DFT results

| Formula | Case | Method | Remark | Result |
|---|---|---|---|---|
| amorphous Al2O3 surface with OH at an areal density of 7.2 nm⁻² | C atom (bonded to 3 H and N; one of 4 alike) of intact adsorbed Hf(NEtMe)4, at a coverage of 0.45/nm² | HSE06 ΔSCF on r2SCAN+rVV10 geometries | not checked against measurements; one small patch, and a learned potential made the glass; the surface is metastable, as it has a lower form; at best metastable, as a reacted form is lower | core-level C 1s binding-energy shift relative to C bonded to 3 H and N in gaseous Hf(NEtMe)4, a mean over 4 such atoms -0.20 eV |
| low-cristobalite SiO2 (101) facet terminated by single silanols at 4.9/nm² | C atom (in C8H13HfO; bonded to 3 H and C) of the adsorbed product of the step O-H* + Hf(MeCp)2Me(OMe) → O-Hf(MeCp)Me(OMe)* + MeCpH, at a coverage of 0.61/nm² | r2SCAN ΔSCF on r2SCAN+rVV10 geometries | not checked against measurements; the product may have lower forms | core-level C 1s binding-energy shift (relative to C bonded to 3 H and C in gaseous Hf(MeCp)2Me(OMe)) 0.36 eV |
| O-precovered Ru(0001) (0.25 ML, hcp sites, 2×2) | C atom (bonded to 2 H, N and C; C-N 1.46 Å, C-C 1.53 Å; one of 3 alike) of intact adsorbed Hf(NEtMe)4, at a coverage of 0.57/nm² | r2SCAN ΔSCF on r2SCAN+rVV10 geometries | not checked against measurements; the hole is probably overscreened in this small cell; a charge-transfer final state, so the main line may lie higher | core-level C 1s binding-energy shift (relative to C bonded to 2 H, N and C in gaseous Hf(NEtMe)4, after adding the adsorbate-free surface's work function) 0.48 eV; final-state (screening) part of the C 1s shift (relative to C bonded to 2 H, N and C in gaseous Hf(NEtMe)4, after adding the adsorbate-free surface's work function) -1.29 eV |
| bare monoclinic HfO2(-111) | C atom (in C2H6N; bonded to 3 H and N; one of 4 alike) of the adsorbed product of the step Hf(NMe2)3* → Hf(NMe2)2* + NMe2* (earlier: Hf(NMe2)4 dissociates at its bond to NMe2), coverage 0.76 per nm² | r2SCAN ΔSCF on r2SCAN+rVV10 geometries | not checked against measurements; the product may have lower forms | C 1s CLS referenced to C bonded to 3 H and N in free Hf(NMe2)4, average of 8 like atoms -0.75 eV; initial-state part of the C 1s shift relative to C bonded to 3 H and N in gaseous Hf(NMe2)4, a mean over 8 such atoms 0.46 eV; final-state effect on the carbon 1s binding-energy shift relative to carbon bonded to 3 H and N in gas-phase Hf(NMe2)4, averaged over 8 such sites -1.21 eV |
| pristine W(110) | C atom (in CH3; bonded to 3 H, and to 3 W of the surface) of the adsorbed product of the step InMe3 → InMe2* + Me*, at a coverage of 0.88/nm² | r2SCAN ΔSCF on r2SCAN+rVV10 geometries | not checked against measurements; the product may have lower forms | chemical shift ΔE_b of the C 1s core level, vacuum-referenced by adding the adsorbate-free surface's work function, relative to C bound to 3 H and In in an isolated In(CH3)3 molecule 0.02 eV; initial-state part of the C 1s shift (relative to C bonded to 3 H and In in gaseous InMe3, after adding the adsorbate-free surface's work function) 2.81 eV; final-state (screening) part of the C 1s shift (relative to C bonded to 3 H and In in gaseous InMe3, after adding the adsorbate-free surface's work function) -2.79 eV |
| 4H-SiC with SiO2 films on its polar faces | C atom (bonded to 3 Si at 1.78 Å; 2.0 Å from the defect's centre; 3.2 Å into the 4H-SiC from the interface at the C face (000-1) of 4H-SiC) at a Si vacancy (charge -3; spin moment 1 μB; 3.8 Å into the 4H-SiC from the interface at the C face (000-1) of 4H-SiC) in a stack | r2SCAN ΔSCF on HSE06 geometries | atoms' shifts narrowly missed their lab check; one small model of the interface; the mean of any spin-split line | C 1s binding energy shift with respect to the same atom without the defect -3.16 eV |